Relaxed structures from a DFT study of interstitial O near the interface of Al2O3 on cation-terminated In0.5Ga0.5As(001)

They can include metastable forms and reference structures, such as a clean host or a free molecule. Learned potentials proposed many of the starting structures, and made any amorphous part.

A periodic cell (Al116As96Ga56H4In56O197, charge -1, net moment 1 μB), relaxed in HSE06:
525
Lattice="11.849 11.7451 0 -11.849 11.7451 0 0.4268 0.5867 31.418" pbc="T T T"
In -5.326 5.649 0.028
In 0.526 11.799 0.027
Ga -2.743 3.153 0.081
O -3.965 10.583 0.106
O 7.858 10.562 0.128
In -11.332 11.849 0.07
Ga -2.677 14.867 0.061
Ga 2.649 15.053 0.227
Ga 2.663 3.281 0.268
In -0.417 6.658 0.288
In -0.411 18.324 0.283
In 5.793 6.346 0.45
In -5.672 11.819 0.443
In 6.155 11.822 0.452
Ga 3.209 8.987 0.75
Ga -2.864 9.286 0.844
Ga 9.009 9.29 0.835
Ga -8.903 9.17 0.853
O 4.755 7.992 1.214
As 4.398 16.498 1.524
As -1.58 4.733 1.647
As 7.673 13.569 1.641
As 4.242 4.662 1.705
As -4.165 13.559 1.657
As -1.557 16.443 1.686
As -4.299 7.47 1.76
As 1.538 7.537 1.798
As 1.641 13.435 1.813
As 1.572 19.214 1.827
As -1.292 10.797 1.875
As 10.577 10.791 1.878
As -10.167 13.394 1.855
As -4.14 19.246 1.907
As -7.391 10.645 2.001
As 4.338 10.849 1.974
In 5.711 8.837 2.941
In 0.031 3.219 3.107
In -5.877 14.99 3.079
In 0.061 14.981 3.142
In 5.948 15.023 3.066
Ga 2.954 6.092 3.239
Ga -2.824 12.117 3.227
Ga 9.025 12.119 3.197
Ga 3.129 17.84 3.206
Ga -2.934 6.087 3.258
In -5.828 8.977 3.281
In 0.107 9.146 3.284
Ga -2.869 17.766 3.324
In 0.104 20.859 3.302
Ga -8.814 12.09 3.412
Ga 2.98 12.209 3.426
As -4.202 10.544 4.643
As 7.609 10.552 4.587
As -1.542 1.833 4.719
As -4.313 4.635 4.695
As 1.609 4.612 4.696
As -7.486 7.612 4.743
As -1.529 7.611 4.679
As 4.286 7.599 4.735
As -7.372 13.556 4.736
As -1.529 13.593 4.728
As 4.466 13.619 4.749
As -4.319 16.364 4.723
As 1.709 16.389 4.654
As -1.492 19.322 4.711
As -10.148 10.538 4.798
As 1.694 10.579 4.788
In 0.051 0.309 6.146
In 0.058 6.138 6.144
In 5.955 6.158 6.133
Ga 8.935 9.048 6.106
Ga -2.878 9.083 6.149
In -5.806 11.996 6.137
In 5.996 11.99 6.101
In 0.136 17.875 6.147
Ga -2.927 3.227 6.192
Ga 3.03 3.219 6.173
In -5.852 6.145 6.168
Ga -8.802 9.085 6.248
Ga 3.017 9.094 6.228
In 0.048 12.063 6.162
Ga -2.917 14.966 6.211
Ga 3.05 15.005 6.208
As 1.667 1.742 7.64
As -1.539 4.689 7.644
As 4.388 4.69 7.639
As -4.258 7.628 7.632
As 7.57 7.616 7.61
As -1.53 10.564 7.629
As 4.417 10.568 7.645
As 10.292 10.556 7.584
As 1.673 13.508 7.642
As 7.582 13.453 7.632
As -1.507 16.442 7.629
As 1.639 7.604 7.653
As -7.412 10.569 7.655
As -4.256 13.466 7.665
As 4.408 16.457 7.674
As 1.673 19.35 7.674
In 0.064 3.212 9.098
Ga 3.026 6.146 9.098
Ga -2.89 6.162 9.099
In -5.845 9.084 9.12
In 0.045 9.086 9.097
In 5.995 9.085 9.103
Ga -8.811 12.024 9.102
Ga -2.881 12.008 9.122
Ga 3.037 12.035 9.101
Ga 8.958 12 9.1
In 5.996 14.949 9.099
In -5.859 14.964 9.093
In 0.069 14.963 9.11
Ga -2.881 17.909 9.076
Ga 3.046 17.902 9.138
In 0.033 20.832 9.073
As -10.213 10.554 10.543
As -4.248 4.688 10.563
As 1.646 4.702 10.567
As -1.52 7.603 10.589
As 4.411 7.59 10.57
As -4.246 10.538 10.592
As 7.599 10.534 10.578
As 1.648 10.558 10.553
As -7.451 13.502 10.571
As -1.509 13.48 10.59
As 4.401 13.499 10.578
As 10.333 13.471 10.574
As -4.245 16.445 10.551
As 1.652 16.452 10.58
As 4.422 19.346 10.599
As -1.522 19.352 10.575
Ga -2.868 3.232 12.02
Ga 3.018 3.237 12.004
Ga -2.898 9.047 12.05
Ga 2.999 9.053 11.978
Ga 8.952 9.05 12.042
In -5.815 12.061 12.024
In 6.039 12.054 12.024
Ga -2.871 14.989 12.018
Ga 3.024 14.984 12.013
Ga 2.989 20.804 11.984
In -5.811 6.149 12.079
In 0.081 6.155 12.083
In 6.036 6.157 12.064
In 0.08 12.009 12.072
In 11.924 12.008 12.066
In 0.079 17.909 12.081
As -7.466 10.531 13.366
As 4.394 10.519 13.366
As 1.641 1.821 13.488
As -1.494 4.655 13.547
As 4.409 4.671 13.485
As -1.539 10.503 13.505
As 10.31 10.503 13.505
As -4.234 13.563 13.492
As 1.648 13.564 13.491
As 7.621 13.554 13.495
As -1.495 16.408 13.547
As 4.411 16.413 13.497
As -4.207 7.585 13.588
As 1.659 7.649 13.555
As -4.206 19.333 13.581
As 1.655 19.398 13.559
Ga -8.786 12.033 14.775
Ga 3.071 12.025 14.768
Ga 3.05 6.127 14.945
In 5.987 9.149 14.89
In -5.874 9.15 14.883
Ga -2.869 12.05 14.901
Ga 8.987 12.048 14.909
Ga 3.05 17.877 14.947
In -5.883 14.959 14.998
In 5.973 14.952 15.001
In 0.08 3.233 15.096
Ga -2.833 6.071 15.079
In -0.044 9.008 15.057
In 0.081 14.981 15.089
Ga -2.835 17.822 15.078
In -0.043 20.759 15.06
As -10.262 10.72 16.232
As 1.59 10.714 16.22
As -4.411 10.773 16.308
As 7.453 10.767 16.318
As -7.337 13.242 16.339
As 4.525 13.225 16.333
As 4.508 7.574 16.377
As 4.499 19.329 16.381
As 1.76 4.71 16.498
As -1.479 13.359 16.486
As 10.375 13.356 16.5
As -4.221 16.302 16.531
As 7.636 16.292 16.535
As 1.767 16.45 16.492
As -1.46 7.453 16.675
As -1.455 19.198 16.679
Ga 2.901 9.058 17.398
Ga 2.896 20.815 17.416
Ga -3.098 9.118 17.49
Ga 8.766 9.118 17.508
Ga 3.092 14.656 17.637
Ga -8.77 14.669 17.652
In -5.441 6.454 17.798
In 6.41 6.459 17.815
In 0.419 0.517 18.035
In 0.414 12.261 18.014
Ga -2.983 14.584 17.999
Ga 8.872 14.575 18.02
O 1.534 8.001 18.14
O 1.539 19.75 18.166
In 0.487 6.197 18.307
In 6.105 12.145 18.288
In -5.759 12.151 18.284
In 0.5 17.943 18.296
O -4.471 8.168 18.386
O 7.387 8.169 18.395
O 1.643 2.127 18.611
O 1.639 13.873 18.583
O 7.868 13.235 18.938
O -3.997 13.25 18.915
O 4.362 15.073 18.949
H -2.215 3.728 19.035
O -7.505 15.094 18.967
H -2.216 15.479 19.015
O -9.013 10.025 19.096
O 2.845 10.014 19.077
O -3.083 10.163 19.111
O 8.78 10.156 19.135
O 3.416 6.044 19.545
O 3.419 17.764 19.515
Al 1.382 8.985 19.573
O 4.366 12.446 19.588
O -7.488 12.456 19.6
Al 1.381 20.727 19.604
O -6.097 10.262 19.674
O 5.758 10.26 19.672
O 0.762 4.625 19.759
Al 4.606 4.848 19.816
Al -4.609 9.3 19.756
O -0.313 9.34 19.827
Al 7.246 9.303 19.765
O 0.771 16.38 19.752
Al 4.616 16.573 19.798
O -5.755 17.589 19.805
O 6.103 17.568 19.785
O -0.18 11.768 19.931
O -0.312 21.091 19.857
O 11.678 11.771 19.952
Al 1.195 2.966 20.097
Al -1.632 10.639 20.118
Al 10.223 10.644 20.146
Al -7.781 10.798 20.147
Al 4.07 10.788 20.133
Al 1.193 14.711 20.069
O -0.048 6.947 20.44
O -0.015 18.714 20.466
Al -7.447 14.002 20.591
Al 4.419 13.981 20.584
Al -3.805 13.226 20.735
O -0.342 2.501 20.828
Al 8.053 13.209 20.763
O -0.352 14.255 20.787
O 2.287 8.313 20.932
O 6.316 13.937 20.904
O -5.544 13.959 20.889
O 2.318 20.065 20.95
Al 3.149 6.825 21.034
Al 3.151 18.558 20.994
O 2.641 2.955 21.12
O -2.252 12.233 21.09
O 9.614 12.23 21.126
O 2.644 14.681 21.085
Al 0.501 5.517 21.238
O -4.619 8.201 21.184
O 7.239 8.215 21.193
Al 0.516 17.267 21.235
Al -0.815 8.329 21.311
Al -0.8 20.089 21.345
Al -5.604 6.698 21.355
Al 6.239 6.725 21.379
O -2.23 9.517 21.382
O -7.05 15.78 21.4
O 4.802 15.755 21.38
O -2.216 21.29 21.433
O -3.24 14.844 21.477
O 8.61 14.83 21.508
Al -0.397 12.604 21.613
Al 11.462 12.592 21.644
O -8.619 10.627 21.797
O 3.217 10.614 21.77
Al -1.511 3.28 21.949
O -4.473 11.932 21.9
O 7.391 11.912 21.925
Al -1.512 15.037 21.917
Al -5.103 15.432 21.898
Al 6.753 15.409 21.922
O 2.152 5.669 21.991
O 4.605 6.969 22.022
O 2.175 17.409 21.985
O 4.603 18.669 21.981
O -0.843 4.904 22.22
O -7.502 12.938 22.168
O 4.352 12.91 22.165
O -0.828 16.653 22.213
O -4.854 17.175 22.333
O 6.979 17.165 22.348
Al 2.166 9.256 22.431
O -10.559 12.677 22.394
O 1.288 12.678 22.353
Al 3.117 15.826 22.433
Al 3.119 4.12 22.47
O -1.911 7.378 22.46
Al -3.314 8.539 22.477
O 0.355 9.037 22.497
O -1.914 19.127 22.463
Al -3.319 20.289 22.502
O 0.392 20.784 22.525
Al 2.208 20.996 22.467
Al -5.822 12.839 22.601
Al 6.028 12.803 22.625
Al -2.846 11.496 22.783
Al 9.025 11.462 22.816
Al -8.936 12.112 22.824
Al 2.899 12.089 22.806
O -0.966 11.439 22.985
O 10.913 11.422 23.02
O -0.795 14.048 23.206
O -0.795 2.318 23.257
O -5.278 14.439 23.342
O 6.571 14.405 23.364
Al -1.514 6.018 23.482
Al -1.492 17.773 23.475
O 1.664 3.762 23.644
O 2.863 8.113 23.615
O -3.268 9.954 23.637
O 1.65 15.489 23.592
O 2.935 19.846 23.626
O 4.205 4.834 23.714
O 8.558 9.935 23.681
O 4.205 16.5 23.688
Al 1.092 2.071 23.798
O -4.204 7.672 23.817
Al -0.043 10.216 23.771
Al 1.09 13.8 23.763
Al 3.847 18.302 23.795
O -4.239 19.397 23.807
Al 0.012 21.959 23.812
Al 3.847 6.63 23.878
O -2.973 12.913 23.921
Al -4.501 5.966 24.027
O 1.787 10.38 23.985
O 8.9 12.878 23.961
Al -4.416 17.684 23.997
O 1.844 22.074 24.057
O -2.842 5.156 24.226
O -2.801 16.868 24.196
O 2.846 13.033 24.335
O -0.049 6.338 24.441
O -5.63 12.203 24.357
O 6.234 12.162 24.383
O -9.005 13.045 24.357
O -0.035 18.106 24.427
Al -4.475 13.52 24.584
Al 7.39 13.482 24.604
Al 1.232 16.846 24.715
O 5.309 18.546 24.739
Al 1.246 5.11 24.779
Al -1.488 13.408 24.864
Al 10.357 13.429 24.922
O 5.197 6.862 24.95
Al 2.385 9.061 25.033
Al -3.643 8.931 25.073
Al 8.139 8.898 25.108
Al 2.447 20.72 25.088
O 0.288 1.465 25.239
O -0.808 9.542 25.197
O 0.286 13.173 25.19
Al 5.082 16.434 25.241
O 6.848 16.535 25.238
O -4.981 16.568 25.222
O 2.675 17.679 25.236
O -0.767 21.291 25.231
O 2.681 5.947 25.326
Al -6.76 16.524 25.28
O -5.467 9.542 25.369
O -2.334 7.542 25.537
O 6.361 9.49 25.492
O -2.343 19.275 25.523
Al -3.263 4.137 25.715
Al -0.421 7.757 25.676
O -1.552 15.071 25.742
Al -3.242 15.863 25.697
Al -0.405 19.51 25.698
O -1.553 3.369 25.802
Al -5.742 11.225 25.833
Al -6.421 8.158 25.886
Al 6.124 11.197 25.884
Al 3.742 13.23 25.863
Al -8.103 13.254 25.88
O -3.972 14.257 26.046
O 7.897 14.259 26.041
O -7.177 14.823 25.952
O 4.661 14.802 25.957
O 1.26 8.313 26.14
Al 5.315 8.184 26.187
O 3.673 9.022 26.152
O -2.062 12.213 26.218
O 1.292 20.056 26.201
O 3.767 20.505 26.21
O 9.806 12.251 26.301
O 1.067 16.052 26.29
O 1.093 4.322 26.36
O -7.234 11.83 26.517
O 4.645 11.863 26.546
O -3.229 9.683 26.663
O 8.671 9.688 26.663
Al -1.533 10.489 26.667
Al 10.342 10.5 26.683
Al 0.788 1.064 26.845
Al 0.784 12.782 26.803
O 4.561 17.125 26.904
O 4.63 5.338 26.998
O 0.261 11.169 27.016
Al 2.648 16.852 27.005
O -0.662 18.33 27.049
Al -2.433 18.391 27.048
Al -0.379 3.68 27.116
Al 2.698 5.135 27.081
O -0.654 6.581 27.057
Al -2.419 6.65 27.053
O 6.763 7.422 27.126
O -5.257 7.484 27.082
O 2.434 13.24 27.088
O -9.408 13.259 27.118
Al -0.395 15.398 27.074
O 0.305 22.932 27.056
O -3.092 5.053 27.249
O -4.861 12.04 27.178
O 7.003 12.068 27.211
O -3.008 16.752 27.224
Al -3.326 12.969 27.317
Al 8.506 13.041 27.386
Al 2.597 8.187 27.483
Al 2.635 19.841 27.59
Al -6.906 15.394 27.734
Al 4.881 15.434 27.727
O -0.226 13.804 27.839
O -0.252 2.078 27.888
O 2.001 6.527 28.02
O 4.356 7.684 27.964
Al -4.194 8.833 28.012
Al 7.754 8.828 28.013
O 1.957 18.198 27.968
Al 5.816 6.247 28.136
Al 5.62 18.095 28.131
O 3.175 3.815 28.24
O -1.015 9.447 28.182
O 3.129 15.56 28.185
O -0.975 21.21 28.209
Al -6.394 12.097 28.338
Al 5.451 12.163 28.342
O -2.957 7.463 28.45
O -5.767 9.725 28.423
O 6.185 9.704 28.355
O -2.856 14.333 28.439
O -5.416 16.276 28.429
Al 0.299 17.942 28.446
O 4.195 19.319 28.408
Al 0.325 6.238 28.459
O -6.893 13.823 28.456
O 4.953 13.879 28.481
O 8.774 14.44 28.526
O 6.285 16.389 28.471
O -2.888 19.207 28.474
O 1.945 9.561 28.615
Al 0.359 10.431 28.584
Al 0.416 22.163 28.606
O -0.042 4.521 28.702
Al 3.115 13.703 28.73
Al -3.659 15.89 28.708
Al 8.022 15.991 28.719
O -0.056 16.228 28.664
O 2.006 21.276 28.678
O -2.574 11.993 28.78
Al -8.721 13.711 28.754
O 9.265 12.088 28.863
O -8.098 11.899 29.129
O 3.737 11.927 29.101
Al 5.211 8.584 29.232
Al 10.636 13.126 29.248
Al -1.295 13.185 29.17
Al -1.838 8.476 29.445
Al -6.622 8.58 29.419
O -3.404 9.487 29.5
O 8.513 9.51 29.507
Al -1.785 20.215 29.468
O -5.643 7.129 29.75
O -0.383 7.199 29.687
Al 2.993 10.515 29.708
O -0.066 11.776 29.685
O -0.324 18.948 29.684
O -0.039 23.507 29.724
O 5.997 7.086 29.788
Al -8.784 10.476 29.754
Al -3.752 11.147 29.762
Al 8.086 11.152 29.777
O -5.293 12.039 29.817
O 6.529 12.018 29.83
O 1.758 2.127 29.917
O 1.785 13.874 29.914
Al 0.669 3.531 30.025
Al 0.667 15.251 29.998
O 4.119 9.332 30.318
O -3.233 16.369 30.309
O -3.524 4.769 30.44
O -0.937 2.682 30.559
O -7.632 9.387 30.581
O -0.885 14.37 30.558
H -7.681 14.985 30.742
H 4.166 15.038 30.7
O 1.491 16.393 31.04
O 1.51 4.624 31.09
O -1.406 8.811 31.169
O -9.668 10.779 31.24
O -1.358 20.541 31.195
O 2.228 10.755 31.253
